- Cu (Fm3̄m), ordered alloy with sulfur at a site fraction x = 1/16 on the copper sublattice, neutral Cu₁₅S cell of space group Im-3m, uniaxial tension along [110], other stress components relaxed: RPBE (remark: not checked against measurements; earlier instabilities weren't tested) ideal tensile strength (first peak of the true stress) 3.58 GPa, engineering tensile strain at the peak stress 7.5 %, change in the ideal tensile strength from the pure host's -19.2 %
- NbAl3 (I4/mmm), D022 structure, under a constant hydrostatic pressure of 8 GPa, in tension along [001], other stresses relaxed, stress and strain counted from the hydrostatic state: GGA-PBEsol (remark: not checked against measurements; in r2SCAN an instability sets in before the peak) ideal tensile strength (first peak of the true stress) 40.3 GPa, engineering tensile strain at the peak stress 27.5 %
- Al₃Sc (Pm3̄m), L12 phase, under P = 4 GPa, tensile loading along [111], remaining stress components relaxed, stress and strain referred to the hydrostatically compressed state: GGA-PBEsol (remark: not checked against measurements; in r2SCAN an instability sets in before the peak) ideal tensile strength (first peak of the true stress) 20.6 GPa, engineering tensile strain at the peak stress 30 %
- BP (F4̄3m), under uniaxial tension along [100], all other stress components relaxed: RPBE (remark: the same calculation in r2SCAN missed its lab check; in r2SCAN an instability sets in before the peak) ideal tensile strength (first peak of the true stress) 65.4 GPa
- InP (F4̄3m), ordered alloy with boron at a site fraction x = 1/8 on the indium sublattice, charge-neutral In₇BP₈ cell with F4̄3m symmetry, under [111] uniaxial tensile stress, remaining stresses zero: RPBE (remark: not checked against measurements; the structure may change to another form before the highest stress; earlier instabilities weren't tested; the guest probably rearranges at a first, lower peak) ideal tensile strength (a later, higher peak of the true stress) 7.80 GPa
- BN (P63mc), wurtzite structure, in tension along [0001], other stresses relaxed: RPBE (remark: the same calculation in r2SCAN missed its lab check) ideal tensile strength (first peak of the true stress) 50.8 GPa
- Ru (P6₃/mmc), ordered alloy with tantalum at a site fraction x = 1/16 on the ruthenium sublattice, charge-neutral Ru₁₅Ta cell with P6̄m2 symmetry, under [0001] uniaxial tensile stress, remaining stresses zero: RPBE (remark: not checked against measurements; earlier instabilities weren't tested; the pure host has one before its peak) ideal tensile strength (first peak of the true stress) 35.8 GPa, engineering tensile strain at the peak stress 11.2 %, change in the ideal tensile strength from the pure host's -10.1 %
- W (Im3̄m), ordered alloy with platinum at a site fraction x = 1/16 on the tungsten sublattice, W₁₅Pt cell in Pm-3m, no net charge, uniaxial-stress tension in [100], other stress components zero: GGA-PBEsol (remark: not checked against measurements; earlier instabilities weren't tested) ideal tensile strength (first peak of the true stress) 20.6 GPa, engineering tensile strain at the peak stress 12.5 %, change in the ideal tensile strength from the pure host's -31.1 %
- HfO₂ (Pca2₁), polar o-phase (b < c < a setting), uniaxial tensile stress along [001], lateral stresses relaxed: HSE06 on r2SCAN geometries (remark: the same calculation in r2SCAN missed its lab check; the functionals may not fail in the same way) ideal tensile strength (estimated at r2SCAN's peak strain) 27.2 GPa
- CoAl (Pm3̄m), uniaxial tension along [111] superimposed on a constant hydrostatic pressure of 8 GPa, other stress components relaxed, stress and strain relative to the hydrostatic state: RPBE (remark: not checked against measurements) ideal tensile strength (first peak of the true stress) 31.3 GPa, engineering tensile strain at the peak stress 25 %
- ScN (Fm3̄m), under uniaxial tension along [100], all other stress components relaxed: RPBE (remark: the same calculation in r2SCAN missed its lab check; in r2SCAN an instability sets in before the peak) ideal tensile strength (first peak of the true stress) 19.3 GPa
- TaAl3 (I4/mmm), D022 structure, in tension along [101], other stresses relaxed: GGA-PBEsol (remark: the same calculation in r2SCAN missed its lab check) ideal tensile strength (first peak of the true stress) 19.2 GPa